Crystal, System, Functional, Result
gaseous SnMe3(NCO)⁻, "doublet, anion of: (isocyanato)trimethyltin", ωB97X-D3(BJ), zero-point energy 3.213 eV
gaseous V(SiH3)3⁺, "quartet, rearranged, cation of: tris(silyl)vanadium", ωB97X-D3(BJ), zero-point energy 2.101 eV
gaseous CuHF⁺, "singlet, rearranged, cation of: fluorohydridocopper", ωB97X-D3(BJ), zero-point energy 0.287 eV
gaseous SeCl(NMe2)⁺, "doublet, cation of: chloro(dimethylamido)selenium", ωB97X-D3(BJ), zero-point energy 2.285 eV
gaseous RhCl(PF3)⁺, "doublet, cation of: chloro(trifluorophosphine)rhodium", ωB97X-D3(BJ), zero-point energy 0.345 eV; lowest harmonic wavenumber 59 cm-1; highest harmonic wavenumber 1055 cm-1
gaseous CH2FBr, name: bromofluoromethane, ωB97X-D3(BJ), zero-point energy 0.838 eV; lowest harmonic wavenumber 323 cm-1; highest harmonic wavenumber 3205 cm-1
gaseous TaCl5(NH3)⁺, "doublet, cation of: amminepentachlorotantalum", ωB97X-D3(BJ), zero-point energy 1.269 eV
gaseous RuH2(PF3)4⁺, "doublet, cation of: dihydridotetrakis(trifluorophosphine)ruthenium", ωB97X-D3(BJ), zero-point energy 1.656 eV
gaseous HfH2F⁻, "singlet, anion of: fluorodihydridohafnium", ωB97X-D3(BJ), zero-point energy 0.267 eV
gaseous Nb(SH)4, name: tetrakis(sulfanyl)niobium, ωB97X-D3(BJ), zero-point energy 1.001 eV
"gaseous 1,3,5-C6H3F3", "name: 1,3,5-trifluorobenzene", ωB97X-D3(BJ), zero-point energy 2.089 eV
gaseous Hf(CF3)(OMe)3⁺, "doublet, rearranged, cation of: trimethoxo(trifluoromethyl)hafnium", ωB97X-D3(BJ), zero-point energy 3.666 eV
gaseous HfI(NMe2)3, name: tris(dimethylamido)iodohafnium, ωB97X-D3(BJ), zero-point energy 6.717 eV
gaseous TaHF⁺, "triplet, cation of: fluorohydridotantalum", ωB97X-D3(BJ), zero-point energy 0.205 eV
gaseous SbCl2Br⁻, "doublet, anion of: bromodichloroantimony", ωB97X-D3(BJ), zero-point energy 0.061 eV
gaseous HfH⁻, "triplet, anion of: hafnium monohydride", ωB97X-D3(BJ), zero-point energy 0.079 eV; harmonic wavenumber 1275 cm-1
gaseous ZrCl4(NHMe2)⁺, "doublet, in loosely held pieces, cation of: tetrachloro(dimethylamine)zirconium", ωB97X-D3(BJ), zero-point energy 2.632 eV
gaseous RhCp(PH3)⁺, "doublet, cation of: (cyclopentadienyl)(phosphine)rhodium", ωB97X-D3(BJ), zero-point energy 3.074 eV
gaseous InEt2⁻, "singlet, anion of: diethylindium", ωB97X-D3(BJ), zero-point energy 3.410 eV
gaseous V(OH)⁻, "quartet, anion of: hydroxovanadium", ωB97X-D3(BJ), zero-point energy 0.309 eV
gaseous Fe(O2CH)2⁺, "sextet, cation of: bis(formato)iron", ωB97X-D3(BJ), zero-point energy 1.316 eV
gaseous Co(OH)2⁺, "quintet, cation of: dihydroxocobalt", ωB97X-D3(BJ), zero-point energy 0.659 eV; lowest harmonic wavenumber 102 cm-1; highest harmonic wavenumber 3862 cm-1
gaseous WCl5(OMe2), name: pentachloro(dimethyl ether)tungsten, ωB97X-D3(BJ), zero-point energy 2.452 eV
gaseous AlBr3(C2H4)⁻, "doublet, anion of: tribromo(ethylene)aluminium", ωB97X-D3(BJ), zero-point energy 1.472 eV